Calculated properties

According to DD-r²SCAN, a tin atom occupying a zinc lattice site in Te1 Zn1 (#216) (most stable configuration of each charge state) (remark: not checked against measurements) has a relaxation volume at charge +2, Fermi level at the top of the valence band of 25.6 Å^3, a relaxation volume at charge +2, Fermi level at the bottom of the conduction band of 59.4 Å^3, a ∂E^f/∂ε_biax, (001) plane, tensile ε > 0, q = +2, EF = VBM of -74 meV/% and a rate of change of formation energy with axial tensile strain, stress applied along [110] only, charge +2, electron chemical potential at the valence band maximum of -37 meV/%.

At the optB86b-vdW level, a bilayer of α-In2Se3-type In2S3 (fourfold side down) on α-In2Se3-type In2S3 (fourfold side up) in AcBbA BcCaB stacking (at +4% biaxial strain, sites lettered from the bottom, anions in capitals) (remark: not checked against measurements) shows a calculated band-gap energy of 0.69 eV.

At the HSE level, the complex formed by a zinc atom occupying an aluminum lattice site and an interstitial hydrogen atom in alpha-Al₂O₃ (spin state with total moment 0 μB for defect charge 0 and 1 μB for defect charge -1, metastable form of the defect at charge -1) (remark: one charge is never the lowest (negative U)) shows a configuration-coordinate difference ΔQ between the q = 0 and q = -1 equilibrium geometries of 2.71 amu^½ Å and a ΔR_max between charge states 0 and -1 of 1.07 angstrom.

At the HSE level, interstitial H near the Al₂O₃–InP(001) interface (In-terminated InP) (1.5 Å into the InP from interface 2, the lower cation-terminated (001) face of InP against Al2O3, bonded to 1 P at charge +1, bonded to 2 In at charge -1) (remark: one site in one model; one charge is only metastable; this method missed its lab check) shows a (+1/-1) charge transition level above the VBM of amorphous Al₂O₃ of 2.96 eV, a (+1/-1) charge transition level below the CBM of amorphous Al₂O₃ of 2.48 eV, an energy of the 0/-1 transition level relative to the valence-band edge of InP of 1.55 eV, an Ec − E(0/-1), InP of -0.23 eV, a (0/-1) charge transition level above the VBM of amorphous Al₂O₃ of 2.85 eV and a (0/-1) charge transition level below the CBM of amorphous Al₂O₃ of 2.59 eV.

At the DD-PBE0 on HSE06 geometries level, the complex formed by a selenium substitutional and an interstitial chlorine atom in Si-I (charge 0, spin 1/2, about Cs symmetry, nucleus: Si with 3 Si at 2.33 to 2.36 Å and 1 Se at 2.46 Å, with the most spin, mean of 2 alike) (remark: probably depends on the cell's size; sensitive to the k-mesh) shows a Voronoi spin population of the atom of 0.057 electrons.

According to r²SCAN+rVV10, the band of the umbrella of CH3 bonded to N (mixed with the antisymmetric deformation of CH3 bonded to Si; 2 modes per cell) at the reacting site after the step SiMe3(NMe2) → SiMe3* + NMe2* on pristine GaAs(110) (cell area 1.4 nm²) (remark: the product may have lower forms) has a relative contribution of the named vibration to the band of 73 %.

At the HSE06 ΔSCF level, a Hf atom (bonded to 5 O at 1.95 to 2.20 Å and 1 H at 2.02 Å; bonded to the added H; 0.8 Å into the amorphous HfO2 from the interface) at an O vacancy with added H (charge +1; 1.2 Å into the amorphous HfO2 from the interface) in a stack of amorphous HfO₂ film on amorphous SiO₂ (remark: atoms' shifts narrowly missed their lab check; one small model of the interface; the frozen core made Hf's shifts 21% too large in test molecules) shows a Hf 4f binding energy shift relative to the average inside the defect-free amorphous HfO₂ of 0.32 eV.

According to HSE06 on r²SCAN+rVV10 geometries, Ga₂O₃ (monolayer, structure type α-In₂Se₃) (optimized from a polar initial structure, lower metal tetrahedrally and upper metal octahedrally coordinated) (remark: not checked against measurements) has a calculated band-gap energy of 2.98 eV.

At the r²SCAN+rVV10 level, a short-circuited Pd(110)/Hf₀.₅Zr₀.₅O₂(001)/Pd(110) capacitor with a polar Pca2_1 film (single-domain ordered-alloy film of 8 cation layers, abrupt interfaces, fcc-Pd coherently strained to the film, cubic fluorite as the polarization reference) (remark: not checked against measurements) shows a bulk value of the average out-of-plane cation–anion polar shift of 0.29 angstrom.

According to r²SCAN, Sc on Si's site at the Si core of the basal 90° Shockley partial in SiC (P63mc) (4H polytype, Burgers vector 1/3⟨1-100⟩, line along ⟨11-20⟩, glide plane (0001), core structure: glide set, with the single-period reconstruction, one defect per 12.3 Å of line) has a nearest-neighbour distance of Sc in the bulk, charge state -1 of 2.11 angstrom and a q_Löwdin(Sc), bulk, defect charge -1 of 1.06 e.

At the r²SCAN on r²SCAN+rVV10 geometries level, a Si atom (in Cl4Si2; bonded to 2 Cl and Si, and to N of the surface; one of 2 alike) of reacted Si2Cl6 (split into Cl4Si2 (on Ga and N) and 2 × Cl (on Ga)) on bare GaN(10-10) (coverage 1.01 per nm²) (remark: other products may be lower) shows a ground-state q_Bader(Si) of 2.18 e, a QTAIM charge of Si in the presence of the core hole, including the hole's charge of 1.48 e and a Bader electron gain ΔN of the adsorbate in response to core ionization (overestimates the transferred charge) of 0.46.

At the RPBE on r²SCAN geometries level, an interstitial gallium atom in Rh1 Si1 (#62) (remark: not checked against measurements; it pushes an atom of Si off its site) shows a Ga defect formation energy (reference: elemental bulk Ga) of 2.31 eV.